Calculated properties

Ta4Mo3Ir (Pmmm) | DFT-r2SCAN | density of states within about 0.2 eV of the Fermi energy: 0.537 states/eV per atom
ordered CaPbSb0.5P0.5As (P1) | DFT-r2SCAN | electron effective mass m*: 1.05 m₀
ErNiGa5 (P4/mmm), on the lattice of ScNiGa5 | SevenNet-0 (machine-learned potential) | bulk elastic modulus: 90 GPa
Cs2HfO3 (P21/c) | DD-RSH-CAM | calculated lowest direct bandgap: 6.359 eV
CrPdNi6 (P4/mmm) | DFT-PBEsol | ΔHf: 0.01 eV atom⁻¹
Fe3Al (I4/mmm), -3% (001) biaxial strain | OFR2 | density of states within about 0.2 eV of the Fermi energy: 0.744 states/eV per atom | degree of spin polarisation around EF: -57.03 % | maximum local spin moment: 2.324 Bohr magnetons [lab value: unstrained Fe3Al (D03, Fm-3m): ordered moment = 1.46 μB (for Fe, Fe1 site)]
ordered Hf0.25Zr0.25Ti0.5O2 (Cm) | DFT-r2SCAN | atomic volume: 12.9 Å^3/atom
Al2ZnSnN4 (Pm) | DFT-PBEsol | atomic volume: 11.9 Å^3/atom